Ba4SrIn6 (P-6m2, hexagonal), neutral In-site vacancy (5-fold site), 33-atom supercell
functional: rMS-RPBEl
density of states N(E) averaged over approximately E_F ± 0.4 eV: 0.622 states/eV per atom

La8Rh5Ag (I-4, tetragonal), Ir-on-Rh substitution (site 2 of 2), 1 in every 10 substituted
functional: r2SCAN
density of states N(E) averaged over approximately E_F ± 0.4 eV: 0.602 states/eV per atom

RuPt4NiGe4 (Amm2, orthorhombic), neutral Pt-site vacancy (site 2 of 2), 30-atom supercell
functional: r2SCAN
density of states N(E) averaged over approximately E_F ± 0.4 eV: 0.455 states/eV per atom

SnPtSe4 (P-3m1)
functional: r2SCAN+rVV10
density of states N(E) averaged over approximately E_F ± 0.4 eV: 0.111 states/eV per atom

Nb2VWC3 (R3m, rhombohedral)
functional: HSE03
density of states N(E) averaged over approximately E_F ± 0.4 eV: 0.307 states/eV per atom

Sc2Rh3Sn2 (R3m)
functional: r2SCAN+SOC
density of states N(E) averaged over approximately E_F ± 0.4 eV: 0.399 states/eV per atom

Ca4Cu3Zn (Pmm2, orthorhombic), neutral interstitial C atom, 32-atom supercell
functional: HSEsol
density of states N(E) averaged over approximately E_F ± 0.4 eV: 0.454 states/eV per atom

Ba4In2O (I41/amd, tetragonal)
functional: HSE06
density of states N(E) averaged over approximately E_F ± 0.4 eV: 0.174 states/eV per atom

ZrNbAlC (P63mc)
functional: r2SCAN+SOC
density of states N(E) averaged over approximately E_F ± 0.4 eV: 0.337 states/eV per atom

Pt2Si3 (P63/mmc), Pb substituting for Pt, 25% Pb
functional: PBEsol
density of states N(E) averaged over approximately E_F ± 0.4 eV: 0.291 states/eV per atom

L12 TiRh3, W-on-Ti substitution, 1 in every 8 substituted
functional: r2SCAN
density of states N(E) averaged over approximately E_F ± 0.4 eV: 0.753 states/eV per atom

Pd2Sn (Pnma)
functional: r2SCAN
density of states N(E) averaged over approximately E_F ± 0.4 eV: 0.330 states/eV per atom

Ag2CuSbS4 (I-42m, tetragonal)
functional: HSE06
density of states N(E) averaged over approximately E_F ± 0.4 eV: 0.007 states/eV per atom

Si5CGe4 (Cm, monoclinic)
functional: PBEsol
density of states N(E) averaged over approximately E_F ± 0.4 eV: 0.071 states/eV per atom

LaVOSe2 (C2/m, monoclinic)
functional: PBEsol
density of states N(E) averaged over approximately E_F ± 0.4 eV: 0.589 states/eV per atom
spin polarization around the Fermi energy: 92.47 %
largest local spin magnetic moment μ_spin: 1.893 Bohr magnetons

Ba2Ag3ZnAl4 (P-4m2, tetragonal)
functional: HSE03
density of states N(E) averaged over approximately E_F ± 0.4 eV: 0.557 states/eV per atom